| compound | symmetry | case | theory | remark | result |
|---|---|---|---|---|---|
| monoclinic HfO2 | - | N–Ti complex (N_i–Ti_Hf), charge -1, on the O site with 3 Hf at 2.04 to 2.14 Å, atom: O with 1 N at 1.46 Å, 1 Ti at 1.95 Å and 2 Hf at 2.17 to 2.72 Å, part of the defect | HSE06 ΔSCF on r²SCAN geometries | such values missed their lab check | core-level O 1s binding-energy shift (relative to the mean over O's sites in the perfect crystal) 0.92 eV |
| Al2O3/SiO2 on Si(001) | - | O atom (bonded to 2 Si at 1.62 to 1.68 Å with an angle of 132°; 3.5 Å from the defect's centre; 0.8 Å into the amorphous SiO2 from the Si/SiO2 interface at the channel's upper face) at a Si dangling bond (backed by three Si) (charge -1; 0.2 Å into the Si from the Si/SiO2 interface at the channel's upper face) in a stack | PBEsol ΔSCF on HSE06 geometries | atoms' shifts narrowly missed their lab check; one small model of the interface | core-level O 1s binding-energy shift (relative to the same atom without the defect) -0.50 eV; initial-state part of the O 1s shift (relative to the same atom without the defect) -0.49 eV; final-state (screening) part of the O 1s shift (relative to the same atom without the defect) -0.01 eV |
| a-In-Zn-O (cation ratio In:Zn = 2:1) | - | O atom (neighbours In at 2.11 Å (which has 5 O), In at 2.17 Å (6 O), In at 2.26 Å (5 O), Zn at 2.27 Å (5 O)), melt-quench model no. 5, without defects | LAK ΔSCF on r²SCAN geometries | not checked against measurements; a learned potential made the glass | core-level O 1s binding-energy shift (relative to its element's mean in the defect-free film) -0.21 eV |
| non-crystalline HfO2 confined between the (001) faces of two TiN electrodes | - | O atom (bonded to 3 Hf at 1.99 to 2.19 Å; 2.2 Å from the defect's centre; 3.6 Å into the amorphous HfO2 from the electrode's outer plane) at interstitial F (1.7 Å into the amorphous HfO2 from the electrode's outer plane) in a stack | LAK ΔSCF on r²SCAN geometries | atoms' shifts narrowly missed their lab check; one small model of the interface; the stack has a lower, rebuilt form; includes a wider rearrangement of the stack; atoms move off their sites | core-level O 1s binding-energy shift (relative to the same atom without the defect) -0.18 eV |
| MgO | Fm-3m | F on O's site next to F on O's site, charge 0, atom: O with 6 Mg at 2.04 to 2.17 Å, 3.4 Å from the defect | HSE06 ΔSCF on r²SCAN geometries | such values missed their lab check | core-level O 1s binding-energy shift (relative to the perfect crystal) -0.63 eV |
| amorphous Al2O3 layer on beta-Ga2O3(-201) | - | O atom (bonded to 1 H at 0.97 Å and 3 Ga at 1.92 to 2.21 Å; bonded to the added H; 5.8 Å into the β-Ga2O3 from the interface) at an O vacancy with added 2 H (charge +2; 2.4 Å into the β-Ga2O3 from the interface) in a stack | r²SCAN ΔSCF on HSE06 geometries | atoms' shifts narrowly missed their lab check; one small model of the interface; the glass has partly ordered | core-level O 1s binding-energy shift (relative to the same atom without the defect) 2.82 eV |
| C-type Y2O3 | - | H–Al complex (H_i–Al_Y), charge +1, on the Y site with 6 O at 2.25 to 2.33 Å, atom: O with 1 H at 0.99 Å, 3 Y at 2.34 to 2.46 Å, 1 Al at 2.79 Å and 1 O at 2.79 Å, 1.0 Å from the defect | PBEsol ΔSCF on r²SCAN geometries | such values missed their lab check | core-level O 1s binding-energy shift (relative to the perfect crystal) 1.95 eV |
| amorphous In2O3 | - | O atom (neighbours In at 2.11 Å (which has 5 O), In at 2.14 Å (5 O), In at 2.33 Å (6 O), In at 2.39 Å (6 O); 2.53 Å from the defect) at an O vacancy (charge +2; the missing O was bonded to 3 In; nearest metals In at 2.3 Å, In at 2.3 Å, In at 2.6 Å, In at 3.0 Å and In at 3.5 Å) | LAK ΔSCF on r²SCAN geometries | not checked against measurements; a learned potential made the glass; includes a lasting rearrangement of the glass; without the cell's charged background, about 0.2 eV higher per unit of positive charge | core-level O 1s binding-energy shift (relative to its element's mean in the defect-free film) 0.21 eV |
| amorphous Al2O3 on amorphous InGaZn4O7 | - | O atom (bonded to 2 Al at 1.73 Å and 1 Zn at 1.94 Å; bonded to the added Zn; 3.7 Å into the amorphous Al2O3 from the interface) at Zn on Al's site (charge -1; 5.2 Å into the amorphous Al2O3 from the interface) in a stack | HSE06 ΔSCF | atoms' shifts narrowly missed their lab check; one small model of the interface | core-level O 1s binding-energy shift (relative to the mean line inside the amorphous Al2O3 without the defect) -0.70 eV |
| amorphous In-Zn oxide (In:Zn = 1:1) | - | O atom (neighbours Zn at 1.92 Å (which has 4 O), Zn at 2.01 Å (4 O), In at 2.22 Å (5 O), In at 2.27 Å (6 O)), defect-free, quenched sample 7 | HSE06 ΔSCF on r²SCAN geometries | not checked against measurements; a learned potential made the glass | core-level O 1s binding-energy shift (relative to its element's mean in the defect-free film) -0.24 eV |
| a-In-Ga-O (cation ratio In:Ga = 2:1) | - | O atom (neighbours Ga at 1.91 Å (which has 5 O), In at 2.00 Å (5 O), In at 2.11 Å (6 O); 2.51 Å from the defect) at interstitial H (charge -1; as H on metal; nearest metals In at 1.8 Å, In at 1.9 Å, In at 2.9 Å, In at 3.0 Å and Ga at 3.7 Å) | LAK ΔSCF on r²SCAN geometries | not checked against measurements; a learned potential made the glass; usually not the lowest form at this charge; without the cell's charged background, about 0.2 eV higher per unit of positive charge | core-level O 1s binding-energy shift (relative to its element's mean in the defect-free film) -0.79 eV |
| amorphous InGaZnO_x (In/Ga/Zn molar ratio 1/3/2) | - | O atom (neighbours Ga at 1.87 Å (which has 4 O), Zn at 1.88 Å (3 O), In at 2.07 Å (5 O); 3.83 Å from the defect) at an O vacancy (charge 0; the missing O was bonded to 2 In, 1 Ga and 1 Zn; nearest metals In at 1.8 Å, Zn at 1.9 Å, In at 2.3 Å, Zn at 3.2 Å and Ga at 3.2 Å) | r²SCAN ΔSCF | not checked against measurements; a learned potential made the glass; includes a lasting rearrangement of the glass | core-level O 1s binding-energy shift (relative to its element's mean in the defect-free film) -0.36 eV |
| monoclinic HfO2(001) on amorphous SiO2 | - | O atom (bonded to 1 Si at 1.59 Å and 1 Hf at 1.99 Å with an angle of 141°; 4.6 Å from the defect's centre; 1.3 Å into the amorphous SiO2 from the interface) at an O vacancy (charge -1; spin moment 1 μB; 0.6 Å into the amorphous SiO2 from the interface) in a stack | HSE06 ΔSCF | atoms' shifts narrowly missed their lab check; one small model of the interface; the mean of any spin-split line; includes this model's interface dipole | core-level O 1s binding-energy shift (relative to the mean line inside the monoclinic HfO2 without the defect) -0.42 eV |
| amorphous InGaZnO_x (In/Ga/Zn molar ratio 1/4/1) | - | O atom (of a hydroxyl; neighbours Ga at 1.89 Å (which has 3 O), In at 2.22 Å (6 O); H at 0.983 Å; 0.98 Å from the defect) at an O vacancy holding two H (charge +2; as one H on metal and a hydroxyl; the missing O was bonded to 3 Ga; nearest metals Ga at 1.5 Å, Zn at 2.9 Å, Ga at 3.0 Å, Ga at 3.0 Å and Ga at 3.0 Å) | r²SCAN ΔSCF | a learned potential made the glass; includes a lasting rearrangement of the glass; without the cell's charged background, about 0.2 eV higher per unit of positive charge | core-level O 1s binding-energy shift (relative to its element's mean in the defect-free film) 0.89 eV |
| dried amorphous SiO2, with strained, exposed Si and 1.4 free OH per nm² | - | O atom (bonded to C and Si; accepting an H bond from O; one of 3 alike) of intact adsorbed (3-aminopropyl)triethoxysilane, coverage 0.69 per nm² | r²SCAN ΔSCF on r²SCAN+rVV10 geometries | not checked against measurements; one small patch, and a learned potential made the glass; the surface is metastable, as it has a lower form | core-level O 1s binding-energy shift (relative to O bonded to C and Si in gaseous APTES) 0.87 eV; initial-state part of the O 1s shift (relative to O bonded to C and Si in gaseous APTES) 1.65 eV; final-state (screening) part of the O 1s shift (relative to O bonded to C and Si in gaseous APTES) -0.78 eV |
| Mo(110)/m-HfO2(010)/Mo(110) stack with 5.6 extra O atoms per nm² | - | O atom (bonded to 1 Hf at 2.10 Å and 3 Mo at 2.11 to 2.29 Å; 2.2 Å from the defect's centre; 1.5 Å into the monoclinic HfO2(010) from the electrode's outer plane) at an O vacancy (1.7 Å into the monoclinic HfO2(010) from the electrode's outer plane) in a stack | PBEsol ΔSCF on r²SCAN geometries | atoms' shifts narrowly missed their lab check; one small model of the interface | core-level O 1s binding-energy shift (relative to the same atom without the defect) 0.18 eV; initial-state part of the O 1s shift (relative to the same atom without the defect) 0.16 eV; final-state (screening) part of the O 1s shift (relative to the same atom without the defect) 0.02 eV |